When NaH₆PO₆ in P2₁2₁2₁, orthorhombic (at 7.5 GPa) is calculated with DFT-PBEsol (remark: without LO-TO splitting), the top optical phonon is 3505 cm-1.